formula  case  theory  remark  common logarithm of the fraction of sites occupied by the intact molecule at equilibrium at 400 °C, disregarding reactions
OH-terminated amorphous SiO2 (4.1 OH nm⁻²)  MoOCl4 adsorbed on a full inhibitor layer of trimethoxy(propyl)silane (bound by Si(nPr)(OMe)3 + H* → SiC5H13O2* + CH4O; 2.8 per nm²), lateral cell area 1.45 nm², under 10 Pa of gas  transition-state theory on HSE06-D3(BJ)//r2SCAN+rVV10  not checked against measurements; one patch of a glass that a learned potential made; the slab has a lower form; with estimated vibrations  -9.0